First-principles data

LiSc$_2$O$_3$ (space group C2/m) / r2SCAN / formation energy -3.18 eV/atom
KYMnWO$_6$ (space group P2$_1$) / r2SCAN / calculated energy gap 1.94 eV
Co$_{21}$Ge$_2$B$_6$ (space group Fm$\bar{3}$m), (111) facet / r2SCAN / H$_2$O adsorption energy (r2SCAN) -0.71 eV
Rh$_3$SnB (space group P4/mbm) / r2SCAN / E$_{surf}$ for the lowest-energy termination of the most easily formed face in the B-rich limit 1.16 J m-2 / work function Φ of the most stable surface in its lowest-energy termination (B-rich limit) 4.34 eV